We ran r²SCAN on HSE06 geometries on a complex of a Ca dopant on a Zr site and an O-site vacancy in monoclinic ZrO2 (charge +1, spin 1/2, on the O site with 3 Zr at a mean 2.09 Å, about C1 symmetry, nucleus: Zr with 7 O at 2.03 to 2.27 Å, 2.15 Å from the atom with the most spin) (remark: this charge is never the stable one; the isotropic part lacks core polarization; in a test radical the isotropic part was over 25% off the all-electron value) and found that its axial hyperfine parameter b of ⁹¹Zr (defined by A∥ = a + 2b) is 0.29 MHz.